Computed values

- hexagonal cobalt (Co) (space group P6$_{3}$/mmc), carbon interstitial (C$_{i}$), ferromagnetic, most stable site, C next to 6 Co: RPBE smallest ħω of the three localized C modes in a rigid host lattice 77 meV, second-lowest of the three local vibrational mode energies of C (host atoms fixed) 77 meV, vibrational quantum hν of C in a rigid host (stiffest of three modes) 79 meV
- tetragonal Ta$_{4}$N$_{5}$ (space group I4/m), carbon interstitial (C$_{i}$), most stable site, C next to 1 N, host N displaced off the lattice sites: r2SCAN smallest ħω of the three localized C modes in a rigid host lattice 93 meV, second-lowest of the three local vibrational mode energies of C (host atoms fixed) 93 meV, vibrational quantum hν of C in a rigid host (stiffest of three modes) 93 meV